PBEsol predicts that cubic NaBa2O6Cl (Fm-3m) has an electron effective mass m* of 0.51 m₀.
PBE+D3(BJ) gives hexagonal Ga2SeS (P63mc) an electron effective mass m* of 0.16 m₀.